Computed values

the study of a defect in HSE06 (with r2SCAN's lattice and size correction) gives substitutional Ni on the Cu site (Ni_Cu) in CuBe₂AlS₄ (Pmn2₁) a HSE06 donor ionization energy of 3.16 eV, an EA − E_VBM of the defect (HSE06) of 3.08 eV and a HSE06 ionization energy of the deepest defect level, measured from the nearer band edge of 0.91 eV.

mBJ gives KHf2N3 (I4/mmm) a computed Eg^dir − Eg (mBJ) of 0.00 eV.

r2SCAN+rVV10 gives a neutral vacant Te site (Va_Te) in Ba₃MgCdSb₂Te₂ (R3m) a change in net magnetic moment per vacancy of 1 Bohr magnetons.

r²SCAN predicts that a neutral vacant Ta site (Va_Ta) in TaRu₇ (P6̄m2) has a change in net magnetic moment per vacancy of 0.00 Bohr magnetons.

r²SCAN predicts that TaS (P-6m2) has a rigidity modulus of 104 GPa and a Young's modulus of 269 GPa.

r²SCAN gives Zr₂Co₂In (P4/mbm) a net magnetization of 0.00 Bohr magnetons per atom.

r²SCAN predicts that the (11-1) surface of Y2Rh2Si (C2/c) (remark: on (11−1), C next to Rh and Y, H to Rh) has a r2SCAN activation energy for dissociation of adsorbed CH₄ of 0.88 eV, an energy barrier for dissociating gaseous CH₄ on the surface (r²SCAN) of 0.66 eV and a DFT-r2SCAN transition-state energy for bond cleavage in CH₄ of 0.66 eV.

r²SCAN gives Ca4Sb6O19 (I23) an E_form of -2.11 eV atom⁻¹.

r²SCAN predicts that LaPtGa₂ (Cmcm) has an atomic volume of 20.6 Å³ per atom.

r2SCANh gives Ta3Rh2PtAl2Sb (I-4m2) a computed band gap of 1.05 eV.

r²SCAN gives CaNi₅In (R3̄m) (remark: the magnetic order is undecided) a net magnetization of 0.00 Bohr magnetons per atom.

r²SCAN gives NaAgAl₂O₄(0 1 0) (Pc) a specific surface energy of 1.28 J m-2.

r²SCAN gives NaRhSn (P4/nmm) a rigidity modulus of 21 GPa and a Young's modulus of 55 GPa.

r²SCAN gives Ta₃W₂Au₄ (I4/mmm) a bulk modulus K of 211 GPa.

r²SCAN gives LaPd₄B(0 1 1) (Pnma) a WF of 3.10 eV.

G₀W₀@HSE06 gives ordered Mg₀.₂Cd₀.₈O (I4/mmm) (start: HSE06) a lowest direct HSE06+G0W0 bandgap of 2.98 eV and a minimum direct gap minus fundamental gap (G0W0 on HSE06) of 1.27 eV.